Relaxed structures from a DFT study of these cases:
- the reaction In* + F* + H2O(g) → In(OH)* + HF(g) at a top In atom (originally bonded to 3 O and 3 F) on fluorinated bixbyite In2O3(111), with 3.4 F per nm²
- the reaction In(OH)* + 2 F* → In vacancy + InF2(OH)(g) at a top In atom (originally bonded to 3 O and 3 F) on fluorinated bixbyite In2O3(111), with 3.4 F per nm²
- the reaction In* + 3 F* → In vacancy + InF3(g) at a top In atom (originally bonded to 3 O and 3 F) on fluorinated bixbyite In2O3(111), with 3.4 F per nm²
- the reaction In* + 3 F* + H2O(g) → In vacancy + InF2(OH)(g) + HF(g) at a top In atom (originally bonded to 3 O and 3 F) on fluorinated bixbyite In2O3(111), with 3.4 F per nm²
- a top In atom (originally bonded to 3 O and 3 F) carrying 1 OH (the surface has 1 F fewer) on fluorinated bixbyite In2O3(111), with 3.4 F per nm²

They can include metastable forms and reference structures, such as a clean host or a free molecule. Learned potentials proposed many of the starting structures, and made any amorphous part.

A slab (11 F, 1 H, 48 In and 67 O atoms), relaxed in r2SCAN+rVV10 with the first 43 atoms held:
127
Lattice="14.3236 0 0 -7.1618 12.4046 0 0 0 27.5" pbc="T T F"
F 4.151 0.143 6.001
F 12.12 3.526 6
F 5.206 8.733 6
F -0.077 6.39 6.285
F 1.662 9.144 6.285
F -1.592 9.274 6.285
O 3.451 6.006 6.653
O -3.689 6.41 6.653
O 0.23 12.391 6.653
O 8.844 3.03 6.839
O 5.36 3.228 6.839
O 7.274 6.145 6.839
O 10.521 0.148 6.889
O 2.026 3.216 6.889
O 8.93 9.039 6.889
In -1.907 5.341 7.19
In 3.485 8.084 7.189
In -1.586 11.382 7.19
In 3.672 1.929 7.34
In 7.034 1.99 7.258
In 10.812 2.217 7.339
In 9.079 5.097 7.258
In 5.366 5.315 7.258
In 6.993 8.256 7.339
In -0.003 8.269 7.433
In 1.715 5.209 7.535
In -3.512 8.311 7.535
In 1.789 11.287 7.535
In 0.351 2.24 7.654
In -5.401 10.977 7.653
In 5.042 11.591 7.654
O 1.878 0.639 7.798
O 12.827 1.309 7.797
O 6.772 10.455 7.797
O -0.246 4.362 8.107
O 3.502 10.012 8.106
O -3.265 10.432 8.107
O 5.278 0.785 8.201
O 11.001 4.179 8.202
O 5.2 7.438 8.201
O -1.668 7.31 8.318
O 1.661 7.307 8.317
O -0.001 10.191 8.318
O 7.311 2.247 9.33
O 5.446 4.946 9.331
O 8.719 5.211 9.33
O 10.552 1.845 9.534
O 3.48 2.339 9.537
O 7.444 8.219 9.537
O 1.937 4.874 9.705
O -3.913 8.29 9.707
O 1.971 11.644 9.708
O 0.292 2.021 9.83
O -5.562 11.136 9.834
O 5.26 11.647 9.831
In 2.058 0.868 10.154
In 5.42 1.286 10.209
In 12.537 1.352 10.152
In 10.499 4.052 10.211
In 5.562 7.063 10.209
In 6.88 10.186 10.157
In 0 4.139 10.31
In -3.582 10.333 10.311
In 3.575 10.336 10.311
In 7.159 4.134 10.368
In 8.758 1.206 10.463
In 3.821 4.213 10.47
In 1.784 6.92 10.47
In 8.897 6.983 10.466
In -2.063 7.399 10.47
In 0.273 10.489 10.471
O -0.296 6.255 10.783
O 1.895 9.024 10.788
O -1.605 9.534 10.789
O -1.927 3.395 10.936
O 5.181 9.038 10.933
O -3.26 12.371 10.93
O 6.879 0.046 11.127
O 10.842 5.935 11.128
O 3.76 6.42 11.13
O 5.597 3.042 11.382
O 8.887 3.329 11.381
O 6.994 6.033 11.381
O 1.662 0.967 12.292
O 12.646 0.95 12.285
O 7.159 10.486 12.306
O 9.126 0.847 12.464
O 0.265 3.941 12.495
O 3.328 4.073 12.475
O 9.025 7.479 12.467
O -3.889 10.216 12.515
O 3.628 10.658 12.517
O 1.489 6.969 12.827
O -1.873 7.628 12.827
O 0.379 10.209 12.826
In -0.352 6.029 12.966
In 2.111 9.082 12.973
In -1.764 9.691 12.973
In -1.69 3.051 13.109
In 5.362 9.396 13.099
In -3.662 12.351 13.095
In -0.004 0.008 13.172
In 7.334 0.01 13.322
In 3.501 6.044 13.325
In 10.648 6.345 13.322
In 10.842 0.182 13.436
In 8.741 9.299 13.443
In 1.891 2.921 13.455
In 8.966 2.956 13.461
In 5.241 3.161 13.462
In 7.28 6.28 13.461
O -1.775 11.626 13.747
O -2.017 5.052 13.753
O 3.792 8.125 13.751
O 7.059 2.115 13.876
O 8.965 5.052 13.877
O 5.465 5.233 13.878
O 3.672 1.837 14.012
O 10.895 2.253 14.016
O 6.92 8.304 14.008
F -5.553 11.405 14.337
F 5.486 11.523 14.344
O 0.045 1.907 14.373
F -4.139 8.142 14.643
F 1.956 11.916 14.64
F 2.176 4.755 14.654
H -0.055 1.846 15.331

A slab (11 F, 1 H, 48 In and 67 O atoms), relaxed in r2SCAN+rVV10 with the first 43 atoms held:
127
Lattice="14.3236 0 0 -7.1618 12.4046 0 0 0 27.5" pbc="T T F"
F 4.151 0.143 6.001
F 12.12 3.526 6
F 5.206 8.733 6
F -0.077 6.39 6.285
F 1.662 9.144 6.285
F -1.592 9.274 6.285
O 3.451 6.006 6.653
O -3.689 6.41 6.653
O 0.23 12.391 6.653
O 8.844 3.03 6.839
O 5.36 3.228 6.839
O 7.274 6.145 6.839
O 10.521 0.148 6.889
O 2.026 3.216 6.889
O 8.93 9.039 6.889
In -1.907 5.341 7.19
In 3.485 8.084 7.189
In -1.586 11.382 7.19
In 3.672 1.929 7.34
In 7.034 1.99 7.258
In 10.812 2.217 7.339
In 9.079 5.097 7.258
In 5.366 5.315 7.258
In 6.993 8.256 7.339
In -0.003 8.269 7.433
In 1.715 5.209 7.535
In -3.512 8.311 7.535
In 1.789 11.287 7.535
In 0.351 2.24 7.654
In -5.401 10.977 7.653
In 5.042 11.591 7.654
O 1.878 0.639 7.798
O 12.827 1.309 7.797
O 6.772 10.455 7.797
O -0.246 4.362 8.107
O 3.502 10.012 8.106
O -3.265 10.432 8.107
O 5.278 0.785 8.201
O 11.001 4.179 8.202
O 5.2 7.438 8.201
O -1.668 7.31 8.318
O 1.661 7.307 8.317
O -0.001 10.191 8.318
O 7.284 2.26 9.338
O 5.431 4.947 9.339
O 8.714 5.216 9.331
O 10.528 1.837 9.522
O 7.46 8.219 9.537
O 3.473 2.351 9.556
O 1.943 4.877 9.711
O -3.888 8.283 9.715
O 1.962 11.646 9.708
O 0.283 2.009 9.816
O -5.555 11.131 9.831
O 5.259 11.644 9.824
In 12.524 1.348 10.14
In 6.885 10.19 10.15
In 2.05 0.866 10.152
In 5.402 1.302 10.21
In 10.478 4.05 10.206
In 5.595 7.074 10.195
In -0.027 4.14 10.28
In -3.57 10.327 10.312
In 3.575 10.336 10.304
In 7.141 4.146 10.372
In 8.739 1.208 10.46
In 3.802 4.222 10.519
In 1.77 6.926 10.469
In 8.923 6.986 10.471
In -2.024 7.381 10.504
In 0.267 10.495 10.472
O -0.268 6.238 10.834
O 1.896 9.03 10.786
O -1.597 9.526 10.802
O 12.36 3.378 10.908
O 5.192 9.043 10.936
O -3.264 12.372 10.928
O 6.864 0.059 11.123
O 10.854 5.929 11.128
O 3.782 6.441 11.092
O 5.542 3.072 11.402
O 8.863 3.334 11.38
O 7.006 6.042 11.39
O 12.631 0.93 12.272
O 1.662 0.965 12.289
O 7.181 10.494 12.294
O 0.236 3.838 12.376
O 9.102 0.86 12.466
O 9.063 7.475 12.477
O -3.876 10.217 12.513
O 3.625 10.678 12.494
O 3.291 4.185 12.602
O 1.565 6.99 12.822
O 0.377 10.227 12.824
O -1.803 7.599 12.859
In 2.115 9.119 12.969
In -1.76 9.668 12.991
In -1.707 3.031 13.077
In -0.196 5.904 13.081
In 5.395 9.445 13.098
In -3.664 12.36 13.093
In -0.005 0.009 13.164
In 3.623 6.181 13.232
In 7.315 0.02 13.318
In -3.604 6.344 13.32
In 10.826 0.187 13.423
In 8.77 9.301 13.446
In 1.828 2.925 13.451
In 8.96 2.964 13.46
In 5.229 3.192 13.489
In 7.342 6.3 13.463
O -1.783 11.625 13.749
O -1.967 5.022 13.75
O 3.823 8.203 13.772
O 7.042 2.136 13.878
O 9.01 5.058 13.881
O 5.5 5.277 13.883
O 3.643 1.871 13.996
O 10.884 2.247 14.008
O 6.946 8.32 14.001
F -5.541 11.412 14.331
F 5.488 11.484 14.327
O 0.006 1.877 14.359
F 1.356 4.722 14.573
F -4.096 8.16 14.639
F 1.952 11.909 14.631
H -0.098 1.848 15.317

A slab (11 F, 1 H, 48 In and 67 O atoms), relaxed in r2SCAN+rVV10 with the first 43 atoms held:
127
Lattice="14.3236 0 0 -7.1618 12.4046 0 0 0 27.5" pbc="T T F"
F 4.151 0.143 6.001
F 12.12 3.526 6
F 5.206 8.733 6
F -0.077 6.39 6.285
F 1.662 9.144 6.285
F -1.592 9.274 6.285
O 3.451 6.006 6.653
O -3.689 6.41 6.653
O 0.23 12.391 6.653
O 8.844 3.03 6.839
O 5.36 3.228 6.839
O 7.274 6.145 6.839
O 10.521 0.148 6.889
O 2.026 3.216 6.889
O 8.93 9.039 6.889
In -1.907 5.341 7.19
In 3.485 8.084 7.189
In -1.586 11.382 7.19
In 3.672 1.929 7.34
In 7.034 1.99 7.258
In 10.812 2.217 7.339
In 9.079 5.097 7.258
In 5.366 5.315 7.258
In 6.993 8.256 7.339
In -0.003 8.269 7.433
In 1.715 5.209 7.535
In -3.512 8.311 7.535
In 1.789 11.287 7.535
In 0.351 2.24 7.654
In -5.401 10.977 7.653
In 5.042 11.591 7.654
O 1.878 0.639 7.798
O 12.827 1.309 7.797
O 6.772 10.455 7.797
O -0.246 4.362 8.107
O 3.502 10.012 8.106
O -3.265 10.432 8.107
O 5.278 0.785 8.201
O 11.001 4.179 8.202
O 5.2 7.438 8.201
O -1.668 7.31 8.318
O 1.661 7.307 8.317
O -0.001 10.191 8.318
O 7.319 2.23 9.335
O 5.448 4.946 9.328
O 8.725 5.198 9.333
O 10.539 1.847 9.526
O 3.466 2.33 9.549
O 7.444 8.221 9.538
O 1.936 4.869 9.703
O -3.916 8.282 9.708
O 1.966 11.649 9.701
O 0.295 2.03 9.828
O -5.555 11.142 9.823
O 5.264 11.679 9.844
In 12.54 1.383 10.03
In 2.044 0.86 10.193
In 5.417 1.28 10.212
In 10.494 4.043 10.214
In 5.564 7.094 10.224
In 6.89 10.191 10.184
In -0.001 4.146 10.313
In -3.586 10.333 10.313
In 3.569 10.331 10.315
In 7.156 4.125 10.363
In 8.761 1.187 10.504
In 3.827 4.213 10.467
In 1.787 6.914 10.461
In 8.892 6.975 10.46
In -2.064 7.402 10.469
In 0.274 10.486 10.472
O -0.299 6.25 10.782
O 1.869 9.007 10.759
O -1.61 9.54 10.778
O -1.929 3.346 10.965
O 5.194 9.074 10.968
O -3.271 12.378 10.955
O 6.883 0.049 11.143
O 10.861 5.914 11.129
O 3.765 6.423 11.121
O 5.596 3.037 11.38
O 8.887 3.297 11.376
O 6.995 6.025 11.374
F 12.799 0.961 12.152
O 7.268 10.469 12.289
O 1.599 0.928 12.353
O 9.151 0.816 12.526
O 0.265 3.961 12.491
O 3.326 4.081 12.471
O 9.036 7.449 12.463
O -3.877 10.197 12.51
O 3.497 10.651 12.458
O 1.504 6.961 12.818
O -1.87 7.63 12.808
O 0.363 10.198 12.825
In 2.104 9.064 12.949
In -0.343 6.064 12.968
In -1.766 9.694 12.968
In -1.665 3.13 13.143
In -3.678 12.335 13.119
In 5.359 9.52 13.194
In 7.315 0.002 13.338
In 3.525 6.06 13.321
In 10.651 6.339 13.324
In 1.889 2.92 13.444
In 8.991 2.922 13.449
In 8.753 9.268 13.433
In 7.173 12.307 13.356
In 5.243 3.157 13.461
In 7.282 6.278 13.457
In 10.794 0.05 13.613
O 3.804 8.139 13.743
O -1.996 5.096 13.801
O -1.787 11.623 13.764
O 7.063 2.113 13.872
O 10.974 2.198 13.924
O 8.977 5.021 13.86
O 5.471 5.225 13.878
O 3.664 1.839 14.002
O 6.928 8.298 13.999
O 5.434 11.505 14.195
O -0.05 1.943 14.343
F -5.454 11.367 14.409
F 2.159 4.74 14.646
F -4.119 8.111 14.638
F 1.863 11.907 14.738
H -0.219 1.924 15.293

A molecule (2 F, 1 H, 1 In and 1 O atoms), relaxed in r2SCAN+rVV10:
5
pbc="F F F"
In -0.215 -0.339 -0.255
F 0.659 -0.057 -1.962
F -1.512 -1.764 -0.228
O 0.2 0.749 1.325
H 0.869 1.41 1.12
